Ca2Rh2Hg (space group Immm)
functional: HISS
DOS within ~0.2 eV of EF: 0.337 states/eV per atom

orthorhombic ordered LaP0.75Sb0.25 (space group Cmmm), cell parameters taken from Y4P3Sb
functional: PBEsol+SOC
DOS within ~0.2 eV of EF: 0.149 states/eV per atom

quaternary Heusler VFeCoSi
functional: AM05
DOS within ~0.2 eV of EF: 0.595 states/eV per atom
avg. Fermi velocity vF: 1.890 10⁵ m/s
spin polarization P close to the Fermi level: 81.74 %
largest atomic spin magnetic moment: 1.038 Bohr magnetons

tetragonal RbF2 (space group I4/mmm), +3% axial strain along [100] at fixed cross-section
functional: AM05
DOS within ~0.2 eV of EF: 1.474 states/eV per atom
avg. Fermi velocity vF: 1.081 10⁵ m/s
strain energy per atom: 2.310 meV per atom
uniaxial tensile stress (negative in compression): 1.105 GPa

orthorhombic YCo2B2 (space group Fddd)
functional: r2SCAN-L
DOS within ~0.2 eV of EF: 0.451 states/eV per atom

orthorhombic VMoSi2 (space group Pmm2), cell parameters taken from TiMoSi2
functional: DFT-LDA
DOS within ~0.2 eV of EF: 0.743 states/eV per atom
avg. Fermi velocity vF: 4.133 10⁵ m/s

orthorhombic Ru3Al5 (space group Amm2)
functional: AM05
DOS within ~0.2 eV of EF: 0.692 states/eV per atom

trigonal ordered Nb0.5Ta0.5Mo2 (space group P3m1)
functional: HSE06 hybrid DFT
DOS within ~0.2 eV of EF: 0.438 states/eV per atom